Simulation summary

Q: What does PBEsol+D3(BJ) give for a (010) slab of PbBrI (Pnma) (slab thickness = 11.2 Å)?
A: The ionization potential is 6.22 eV.

Q: What does DFT (r2SCAN) give for the (11-20) surface of CaZnSbH (R-3m) (4.3 Å film)?
A: The ionization potential is 4.95 eV.

Task: estimate the DFT (PBEsol) result for a (001) slab of scheelite-type KTcO4 (slab thickness = 6.3 Å).
Answer: ionization potential 7.59 eV

Task: estimate the r2SCAN+D3(BJ) result for a two-dimensional crystal of Mo2SSe3 (Pmc21) (2L) (remark: doubtful).
Answer: ionization potential 5.65 eV

Task: estimate the DFT (r2SCAN) result for a (100) slab of orthorhombic AgInSe2 (slab thickness = 14.6 Å).
Answer: ionization potential 5.80 eV

Q: What does hybrid DFT (HSE06) give for a (110) slab of K3NbSe2Te2 (Fmm2) (slab thickness = 8.1 Å)?
A: The ionization potential is 5.67 eV.

Task: estimate the r2SCAN+rVV10 result for a (100) slab of SrGeOSe2 (P212121) (slab thickness = 7.0 Å).
Answer: ionization potential 5.76 eV

Task: estimate the HSE06+D3 result for a two-dimensional crystal of SiTe (C2) (3L).
Answer: ionization potential 4.44 eV

Task: estimate the sX-LDA result for a (11-20) slab of Na2ZrTeO6 (R-3) (slab thickness = 8.3 Å).
Answer: ionization potential 7.79 eV

Task: estimate the rev-vdW-DF2 result for a (11-20)-oriented film of Cs3K2AuAs2 (slab thickness of about 9 Å, indexed in the ordered cell, Au atoms nearest the surface replaced with Cu).
Answer: ionization potential 2.49 eV

Task: estimate the HSE06@PBE result for a two-dimensional crystal of beta-InSe (P63/mmc) (1 ML).
Answer: ionization potential 6.38 eV

Task: estimate the TASK result for a two-dimensional crystal of ScAgP2Se6 (P-31c) (2L).
Answer: ionization potential 5.93 eV

Task: estimate the DFT (r2SCAN) result for a (100) slab of Ba2CdB2O6 (C2/m) (slab thickness = 4.2 Å).
Answer: ionization potential 3.87 eV

Task: estimate the DFT (PBEsol) result for a (101) slab of Ge2Si (I41/amd) (H-passivated thin film, t = 7.7 Å).
Answer: ionization potential 4.53 eV

Q: What does DFT (LDA) give for a (001)-oriented film of RbNaCdO2 (roughly 7 angstroms thick, using the ordered phase's crystallographic axes)?
A: The ionization potential is 3.99 eV.

Task: estimate the PBEsol+D3 result for a (010) slab of InGaPSb (Cm) (slab thickness = 8.5 Å).
Answer: ionization potential 4.86 eV

Task: estimate the hybrid DFT (HSE06) result for a (0001) slab of hexagonal LaBr3 (P63/m) (slab thickness = 20.0 Å).
Answer: ionization potential 7.28 eV

Q: What does HSE12 give for a (100) slab of BaGeO3 (P212121) (slab thickness = 6.8 Å)?
A: The ionization potential is 6.71 eV.

Task: estimate the HSEsol result for the (11-20) surface of GaAl3BAs5 (R3m) (7.8 Å film).
Answer: ionization potential 5.64 eV

Task: estimate the TM result for a two-dimensional crystal of CaI2.
Answer: ionization potential 6.84 eV

Q: What does rev-vdW-DF2 give for a sheet of PbClI (P3m1) (1 layer) (remark: doubtful)?
A: The ionization potential is 6.86 eV.

Task: estimate the HISS result for a (100) slab of TbAgTe2 (P-421m) (slab thickness = 3.5 Å) (remark: not the ground state).
Answer: ionization potential 5.64 eV

Task: estimate the SG4 result for a (001) slab of Rb2CdO2 (Pbcn) (slab thickness = 12.6 Å).
Answer: ionization potential 2.83 eV

Task: estimate the DFT (PBEsol) result for a (11-20) slab of wurtzite MgS (P63mc) (slab thickness = 6.0 Å).
Answer: ionization potential 6.22 eV

Task: estimate the r2SCAN+D3(BJ) result for a (11-20) slab of Na2ScO6I (R-3) (slab thickness = 5.5 Å).
Answer: ionization potential 5.81 eV

Q: What does HSE12s give for a sheet of 16H polytype of CdI2 (P63mc) (3 layers)?
A: The ionization potential is 7.07 eV.

Task: estimate the hybrid DFT (HSE06) result for a (11-20) slab of NaRhSe2 (R-3m) (slab thickness = 9.4 Å).
Answer: ionization potential 4.73 eV

Q: What does optPBE-vdW give for a two-dimensional crystal of LaOAt?
A: The ionization potential is 6.16 eV.

Task: estimate the HSE06+D3(BJ) result for a sheet of AuI (C2/m) (1 layer).
Answer: ionization potential 5.61 eV

Task: estimate the DFT (PBEsol) result for the (001) surface of Ca2WO5 (C2) (16.1 Å film).
Answer: ionization potential 5.34 eV

Q: What does SOGGA give for a (11-20) slab of rhombohedral NdOF (slab thickness = 3.9 Å)?
A: The ionization potential is 3.14 eV.

Task: estimate the DFT (r2SCAN) result for the (100) surface of In6PSb5 (C2) (20.4 Å film).
Answer: ionization potential 4.77 eV